{"compound": "missing O atom near the interface of amorphous La2O3 with amorphous HfO2", "system": "a-La2O3 side, 0.5 Å from interface 1, local coordination 1 Hf + 3 La", "method": "HSE06 hybrid DFT", "remark": "one site in one model; this method missed its lab check", "thermodynamic transition level ε(+1/0) relative to the valence band maximum of amorphous La2O3 [eV]": 3.68, "depth of the (+1/0) defect level below the conduction band edge of amorphous La2O3 [eV]": 1.05, "thermodynamic transition level ε(+1/0) relative to the valence band maximum of amorphous HfO2 [eV]": 4.36, "depth of the (+1/0) defect level below the conduction band edge of amorphous HfO2 [eV]": 1.19}
{"compound": "missing O atom near the interface of amorphous La2O3 with amorphous SiO2", "system": "a-La2O3 side, 2.2 Å from interface 2, site with 4 La nearest neighbors", "method": "TASK", "remark": "one site in one model; a nearby site is lower; a lower state of another sort isn't counted; the same calculation in HSE06 missed its lab check", "thermodynamic transition level ε(+1/0) relative to the valence band maximum of amorphous La2O3 [eV]": 3.44}